When a free-standing (101) film of 8 cation layers cut from polar orthorhombic (Pca21) HfO2 (polar axis c, with 1 × (O replaced by 2 Cl) on each face per 36 Å² cell, faces named by its polarization as cut) is calculated with r2SCAN+rVV10 (remark: not checked against measurements; the film left that phase as it relaxed, and what it became depends on the search), the mean bond length in cation layer 7 (counted from the polarization's positive face) is 2.122 Å and the mean bond length in cation layer 8 (counted from the polarization's positive face) is 2.155 Å.